Calculations on Zr2ON2 (P1) with r²SCAN yield an electron density-of-states effective mass of 0.71 m0, a CB effective density of states at 300 K of 1.5e+19 per cm³, an E_CB2 − E_CB1 of 0.63 eV, a hole effective mass mh* of 1.7 m0, a mh* (DOS) of 2.7 m0 and an effective density of states in the valence band at 300 K of 1.1e+20 per cm³.

Calculations on BaCu2S2 (#141) with r²SCAN yield an electron density-of-states effective mass of 0.45 m0, a CB effective density of states at 300 K of 7.5e+18 per cm³, an E_CB2 − E_CB1 of 0.00 eV, a hole effective mass mh* of 1.1 m0, a mh* (DOS) of 3.1 m0 and an effective density of states in the valence band at 300 K of 1.4e+20 per cm³.

Calculations on barium cobaltate (BaCoO3) (#5) with r²SCAN+U yield an electron density-of-states effective mass of 5.3 m0, a CB effective density of states at 300 K of 3e+20 per cm³, an energy separation to the next conduction band of the same spin of 0.01 eV, a separation between the spin-up and spin-down conduction band minima of 0.45 eV, a hole effective mass mh* of 5.0 m0 and a mh* (DOS) of 2.7 m0.

Calculations on BaErCuS3 (#63) with r²SCAN yield an electron density-of-states effective mass of 0.64 m0, a CB effective density of states at 300 K of 1.3e+19 per cm³, an E_CB2 − E_CB1 of 0.54 eV, a hole effective mass mh* of 0.98 m0, a mh* (DOS) of 1.1 m0 and an effective density of states in the valence band at 300 K of 2.8e+19 per cm³.

Calculations on Cu2Ta4O11 (#15) with r²SCAN yield an electron density-of-states effective mass of 2.1 m0, a CB effective density of states at 300 K of 7.6e+19 per cm³, an E_CB2 − E_CB1 of 0.09 eV, a hole effective mass mh* of 1.5 m0, a mh* (DOS) of 1.5 m0 and an effective density of states in the valence band at 300 K of 4.6e+19 per cm³.

With r²SCAN, we obtain for Rb2KF6 (#6) an electron density-of-states effective mass of 5.6 m0, a CB effective density of states at 300 K of 3.3e+20 per cm³, an energy separation to the next conduction band of the same spin of 0.37 eV, a separation between the spin-up and spin-down conduction band minima of 0.34 eV, a hole effective mass mh* of 8.0 m0 and a mh* (DOS) of 21 m0.

Calculations on Zn2GeSiN4 (#82) with r²SCAN yield an electron density-of-states effective mass of 0.27 m0, a CB effective density of states at 300 K of 3.4e+18 per cm³, an E_CB2 − E_CB1 of 0.88 eV, a hole effective mass mh* of 1.6 m0, a mh* (DOS) of 5.0 m0 and an effective density of states in the valence band at 300 K of 2.8e+20 per cm³.

Calculations on TlFeIrO6 (#149) with r²SCAN+U yield an electron density-of-states effective mass of 1.9 m0, a CB effective density of states at 300 K of 6.4e+19 per cm³, an energy separation to the next conduction band of the same spin of 0.23 eV, a hole effective mass mh* of 2.5 m0, a mh* (DOS) of 2.2 m0 and an effective density of states in the valence band at 300 K of 8.3e+19 per cm³.

With r²SCAN+U, we obtain for NaFeP2O6F2 (#14) an electron density-of-states effective mass of 26 m0, a CB effective density of states at 300 K of 3.3e+21 per cm³, an energy separation to the next conduction band of the same spin of 0.00 eV, a hole effective mass mh* of 21 m0, a mh* (DOS) of 15 m0 and an effective density of states in the valence band at 300 K of 1.4e+21 per cm³.

Calculations on lead manganese tungstate (Pb2MnWO6) (#225) with r²SCAN+U yield an electron density-of-states effective mass of 2.7 m0, a CB effective density of states at 300 K of 1.1e+20 per cm³, an energy separation to the next conduction band of the same spin of 0.00 eV, a hole effective mass mh* of 11 m0, a mh* (DOS) of 18 m0 and an effective density of states in the valence band at 300 K of 1.9e+21 per cm³.

Calculations on LiTlPbCl6 (#163) with r²SCAN+rVV10 yield an electron density-of-states effective mass of 4.3 m0, a CB effective density of states at 300 K of 2.3e+20 per cm³, an E_CB2 − E_CB1 of 0.00 eV, a hole effective mass mh* of 1.2 m0, a mh* (DOS) of 2.0 m0 and an effective density of states in the valence band at 300 K of 7.3e+19 per cm³.

With r²SCAN+rVV10, we obtain for Cs2LiNp2S6 (#12) an electron density-of-states effective mass of 2.1 m0, a CB effective density of states at 300 K of 7.5e+19 per cm³, an energy separation to the next conduction band of the same spin of 0.03 eV, a separation between the spin-up and spin-down conduction band minima of 1.15 eV, a hole effective mass mh* of 2.7 m0 and a mh* (DOS) of 2.5 m0.

With r²SCAN, we obtain for TlZnRhF6 (Imma) an electron density-of-states effective mass of 4.3 m0, a CB effective density of states at 300 K of 2.2e+20 per cm³, an E_CB2 − E_CB1 of 0.65 eV, a hole effective mass mh* of 5.4 m0, a mh* (DOS) of 13 m0 and an effective density of states in the valence band at 300 K of 1.1e+21 per cm³.

Calculations on LiMn2(PO4)2 (#4) with r²SCAN+U yield an electron density-of-states effective mass of 8.8 m0, a CB effective density of states at 300 K of 6.6e+20 per cm³, an energy separation to the next conduction band of the same spin of 0.00 eV, a hole effective mass mh* of 3.9 m0, a mh* (DOS) of 10 m0 and an effective density of states in the valence band at 300 K of 8.3e+20 per cm³.

With r²SCAN, we obtain for Sr6La3Cu3Ti3O20 (Cm) an electron density-of-states effective mass of 5.3 m0, a CB effective density of states at 300 K of 3.1e+20 per cm³, an energy separation to the next conduction band of the same spin of 0.29 eV, a hole effective mass mh* of 0.89 m0, a mh* (DOS) of 1.7 m0 and an effective density of states in the valence band at 300 K of 5.6e+19 per cm³.

Calculations on Li2CeYSe4 (#10) with r²SCAN yield an electron density-of-states effective mass of 0.53 m0, a CB effective density of states at 300 K of 9.6e+18 per cm³, an energy separation to the next conduction band of the same spin of 0.05 eV, a separation between the spin-up and spin-down conduction band minima of 0.09 eV, a mh* (DOS) of 15 m0 and an effective density of states in the valence band at 300 K of 1.4e+21 per cm³.

Calculations on NaHoCdCl6 (P-31c) with r²SCAN+rVV10 yield an electron density-of-states effective mass of 0.74 m0, a CB effective density of states at 300 K of 1.6e+19 per cm³, an E_CB2 − E_CB1 of 0.06 eV, a hole effective mass mh* of 7.9 m0, a mh* (DOS) of 16 m0 and an effective density of states in the valence band at 300 K of 1.6e+21 per cm³.

Calculations on HfPtSn (F-43m) with r²SCAN yield an electron density-of-states effective mass of 1.8 m0, a CB effective density of states at 300 K of 5.9e+19 per cm³, an E_CB2 − E_CB1 of 0.77 eV, a hole effective mass mh* of 0.64 m0, a mh* (DOS) of 2.5 m0 and an effective density of states in the valence band at 300 K of 9.7e+19 per cm³.

With r²SCAN+rVV10, we obtain for Zn4AsPI2 (#82) an electron density-of-states effective mass of 0.16 m0, a CB effective density of states at 300 K of 1.6e+18 per cm³, an E_CB2 − E_CB1 of 0.39 eV, a hole effective mass mh* of 0.59 m0, a mh* (DOS) of 1.7 m0 and an effective density of states in the valence band at 300 K of 5.7e+19 per cm³.

With r²SCAN, we obtain for Ag2NpO2(PO4)2 (C2/m) an electron density-of-states effective mass of 8.5 m0, a CB effective density of states at 300 K of 6.3e+20 per cm³, an energy separation to the next conduction band of the same spin of 0.00 eV, a separation between the spin-up and spin-down conduction band minima of 1.41 eV, a mh* (DOS) of 28 m0 and an effective density of states in the valence band at 300 K of 3.8e+21 per cm³.

With r²SCAN+rVV10, we obtain for Sr2MnSnSe5 (#36) an electron density-of-states effective mass of 0.22 m0, a CB effective density of states at 300 K of 2.6e+18 per cm³, an energy separation to the next conduction band of the same spin of 0.47 eV, a hole effective mass mh* of 2.2 m0, a mh* (DOS) of 3.4 m0 and an effective density of states in the valence band at 300 K of 1.6e+20 per cm³.

With r²SCAN, we obtain for K4TeO5 (#79) an electron density-of-states effective mass of 0.61 m0, a CB effective density of states at 300 K of 1.2e+19 per cm³, an E_CB2 − E_CB1 of 3.46 eV, a mh* (DOS) of 29 m0, an effective density of states in the valence band at 300 K of 3.9e+21 per cm³ and an energy spacing of the two uppermost valence bands of 0.66 eV.

With r²SCAN, we obtain for Ca2NAt (R-3m) an electron density-of-states effective mass of 0.27 m0, a CB effective density of states at 300 K of 3.5e+18 per cm³, an E_CB2 − E_CB1 of 1.84 eV, a hole effective mass mh* of 0.67 m0, a mh* (DOS) of 1.2 m0 and an effective density of states in the valence band at 300 K of 3.1e+19 per cm³.

Calculations on Na3Ca2NpSe6 (#12) with r²SCAN+rVV10 yield an electron density-of-states effective mass of 5.9 m0, a CB effective density of states at 300 K of 3.6e+20 per cm³, an energy separation to the next conduction band of the same spin of 0.00 eV, a hole effective mass mh* of 4.9 m0, a mh* (DOS) of 5.0 m0 and an effective density of states in the valence band at 300 K of 2.8e+20 per cm³.

With r²SCAN, we obtain for NaHg2GaF8 (#10) an electron density-of-states effective mass of 0.51 m0, a CB effective density of states at 300 K of 9.2e+18 per cm³, an E_CB2 − E_CB1 of 2.75 eV, a hole effective mass mh* of 4.7 m0, a mh* (DOS) of 14 m0 and an effective density of states in the valence band at 300 K of 1.3e+21 per cm³.

With r²SCAN+rVV10, we obtain for CsNaTeCl6 (#149) an electron density-of-states effective mass of 3.5 m0, a CB effective density of states at 300 K of 1.6e+20 per cm³, an E_CB2 − E_CB1 of 0.15 eV, a hole effective mass mh* of 19 m0, a mh* (DOS) of 17 m0 and an effective density of states in the valence band at 300 K of 1.7e+21 per cm³.

With r²SCAN+rVV10, we obtain for Rb5PSe4Cl2 (Amm2) an electron density-of-states effective mass of 1.7 m0, a CB effective density of states at 300 K of 5.6e+19 per cm³, an E_CB2 − E_CB1 of 1.22 eV, a hole effective mass mh* of 2.4 m0, a mh* (DOS) of 3.5 m0 and an effective density of states in the valence band at 300 K of 1.7e+20 per cm³.

Calculations on CsCrP2OS6 (C2) with r²SCAN+rVV10 yield an electron density-of-states effective mass of 5.8 m0, a CB effective density of states at 300 K of 3.5e+20 per cm³, an energy separation to the next conduction band of the same spin of 1.01 eV, a separation between the spin-up and spin-down conduction band minima of 1.29 eV, a hole effective mass mh* of 2.2 m0 and a mh* (DOS) of 2.1 m0.

Calculations on Cd2NiTeO6 (P21/c) with r²SCAN+U yield an electron density-of-states effective mass of 0.25 m0, a CB effective density of states at 300 K of 3.1e+18 per cm³, an energy separation to the next conduction band of the same spin of 1.38 eV, a hole effective mass mh* of 3.0 m0, a mh* (DOS) of 3.9 m0 and an effective density of states in the valence band at 300 K of 1.9e+20 per cm³.

With r²SCAN+rVV10, we obtain for C20H15OPS2 (#2) an electron density-of-states effective mass of 3.4 m0, a CB effective density of states at 300 K of 1.6e+20 per cm³, an E_CB2 − E_CB1 of 0.28 eV, a hole effective mass mh* of 6.1 m0, a mh* (DOS) of 8.0 m0 and an effective density of states in the valence band at 300 K of 5.7e+20 per cm³.

Calculations on HoPS (#62) with r²SCAN yield an electron density-of-states effective mass of 0.98 m0, a CB effective density of states at 300 K of 2.4e+19 per cm³, an E_CB2 − E_CB1 of 0.00 eV, a hole effective mass mh* of 0.65 m0, a mh* (DOS) of 1.7 m0 and an effective density of states in the valence band at 300 K of 5.4e+19 per cm³.

With r²SCAN, we obtain for Ba3Lu4O9 (#146) an electron density-of-states effective mass of 0.56 m0, a CB effective density of states at 300 K of 1.1e+19 per cm³, an E_CB2 − E_CB1 of 0.64 eV, a hole effective mass mh* of 3.0 m0, a mh* (DOS) of 3.9 m0 and an effective density of states in the valence band at 300 K of 1.9e+20 per cm³.